Calculated properties

CuAu-ordered Ga2AsSb (space group P-4m2) by DFT-PBEsol → unit cell dimension a 4.164 angstrom, c-axis length 5.898 angstrom, mass density 5.459 g/cm^3, mean nearest-neighbor separation 2.523 angstrom, mean Ga–neighbor distance (4 nearest neighbors) 2.552 angstrom
PbBrI (space group No. 166) by r2SCAN+rVV10 → unit cell dimension a 4.497 angstrom, c-axis length 39.73 angstrom
orthorhombic lead monoxide, Ta_Pb center, 1 in every 16 substituted by r2SCAN+rVV10 → unit cell dimension a 5.970 angstrom, cell length b 5.498 angstrom, c-axis length 4.689 angstrom, mean dopant-site bond length (CN = 4) 1.953 angstrom, relative change in volume per atom -0.265 %
Pd-Ni compound Pd₂Ni (space group No. 12) by DFT-PBEsol → unit cell dimension a 10.20 angstrom, cell length b 2.710 angstrom, c-axis length 6.052 angstrom, mass density 11.26 g/cm^3, mean nearest-neighbor separation 2.521 angstrom, conventional unit cell angle β 106.7 °